Crystal & Space group & Case & Theory & Remark & E_form [eV] \\
\hline
YRhAl5 & P4/mmm & neutral Rh vacancy, 56-atom cell, from the pure elements & MACE-MPA-0 (machine-learned potential) & - & 3.44 \\
ScCrO3 & Pnma & neutral Sc vacancy, 40-atom cell, from the pure elements & r2SCAN+rVV10 & not the ground state; doubtful: it includes the strain energy of another functional's geometry & 9.53 \\
Cs2BaSn2Te4 & C2/m & v_Te⁰ defect (7-fold site), 27 atoms per supercell, pure elements as reference & HSE06 & - & 2.21 \\
Ca2Ni3ZnSi4 & P-4m2 & neutral Si vacancy (site 1 of 3), 30-atom cell, from the pure elements & PBEsol & - & 2.31 \\